Computed values

Task: estimate the RPBE result for Nb at the Σ11 (332)[1-10] symmetric tilt grain boundary in bcc Mo (one solute atom per 0.93 nm²) (remark: the same calculation in r2SCAN missed its lab check).
Answer: minimum segregation energy over all sites, relative to a substitutional site in bulk Mo (negative if bound) -0.18 eV

Task: estimate the DFT (r2SCAN) result for Re at the Mo/TiN coincidence phase boundary, (110) plane of Mo against the Ti-terminated (111) plane of TiN (substituting on the most open Mo site, one solute atom per 0.98 nm², matched at 14:13 surface cells, rotated by 0.8°, TiN strained by 0.2% and -2.7%) (remark: not checked against measurements; an idealized interface, with no sites tried inside the TiN).
Answer: segregation energy from substitutional solution in bulk molybdenum (negative when the solute is bound) -0.27 eV